With DFT-r2SCAN, we obtain for PdRuSnZn (Pmmm) a zz component of the Ru electric-field-gradient tensor in its principal axis system of -2.63 ×10²¹ V/m², an asymmetry parameter of the electric field gradient at Ru of 0.60, a Ru NQCC (absolute value) of 29.3 MHz, a position of the highest-frequency peak in the ruthenium NQR spectrum of 8.28 MHz, a zz component of the Pd electric-field-gradient tensor in its principal axis system of 5.99 ×10²¹ V/m² and an asymmetry parameter of the electric field gradient at Pd of 0.91. Calculations on Ti2Se (Pnnm) with DFT-r2SCAN yield an average QTAIM charge of Ti of 0.81 e and an average QTAIM charge of Se of -1.62 e.